1. Cd$_3$Cu$_2$P$_{10}$ (R3m): derived from HSE06, and from the study of doping limits (r2SCAN+rVV10, against HSE06's band edges) span between the two doping limits 0.33 eV
2. AgErTe$_2$ (P$\bar{4}$2$_1$m): derived from HSE06, and from the study of doping limits (r2SCAN, against HSE06's band edges) span between the two doping limits 1.06 eV
3. AgCd$_2$GaO$_4$ (I$\bar{4}$2m): derived from HSE06, and from the study of doping limits (r2SCAN, against HSE06's band edges) span between the two doping limits 0.54 eV
4. Ag$_2$CdSe$_3$SiTe (Cm): derived from HSE06, and from the study of doping limits (r2SCAN+rVV10, against HSE06's band edges) span between the two doping limits 0.58 eV
5. orthorhombic CaZrO3 (Pnma): derived from HSE06, and from the study of doping limits (r2SCAN, against HSE06's band edges) span between the two doping limits 3.66 eV
6. As$_3$Cd$_2$SbSn$_2$ (C2): derived from HSE06, and from the study of doping limits (r2SCAN+rVV10, against HSE06's band edges) span between the two doping limits 0.91 eV
7. HfO$_4$Zn$_2$ (P4$_1$22): derived from HSE06, and from the study of doping limits (r2SCAN, against HSE06's band edges) span between the two doping limits 2.02 eV
8. AgGaMgTe$_3$ (I$\bar{4}$2d): derived from HSE06, and from the study of doping limits (r2SCAN, against HSE06's band edges) span between the two doping limits 0.78 eV
9. MgTe$_4$Y$_2$ (Imma): derived from HSE06, and from the study of doping limits (r2SCAN+rVV10, against HSE06's band edges) span between the two doping limits 0.98 eV
10. AlCdCuS$_3$ (Cm): derived from HSE06, and from the study of doping limits (r2SCAN, against HSE06's band edges) span between the two doping limits 1.46 eV
11. BaZn2As2 (P-3m1): derived from HSE06, and from the study of doping limits (r2SCAN, against HSE06's band edges) span between the two doping limits 1.85 eV
12. LiCaAs (Pnma): derived from HSE06, and from the study of doping limits (r2SCAN, against HSE06's band edges) span between the two doping limits 2.86 eV
13. MgSe$_4$Y$_2$ (Fd$\bar{3}$m): derived from HSE06, and from the study of doping limits (r2SCAN, against HSE06's band edges) span between the two doping limits 2.56 eV
14. MgN$_2$Ti (R$\bar{3}$m): derived from HSE06, and from the study of doping limits (r2SCAN, against HSE06's band edges) span between the two doping limits 0.78 eV
15. HgGa4As4S (Cm): derived from HSE06, and from the study of doping limits (r2SCAN, against HSE06's band edges) span between the two doping limits 0.71 eV
16. Cd$_2$HgMgS$_4$ (I$\bar{4}$2m): derived from HSE06, and from the study of doping limits (r2SCAN+rVV10, against HSE06's band edges) span between the two doping limits 2.06 eV